crystal  space group  method  result
BiAs6  C2/m  SCAN  average DOS within approximately ±0.2 eV of the Fermi level 0.443 states/eV per atom
Hf2GeSiO8  Cmm2  PBE  theoretical energy band gap 2.86 eV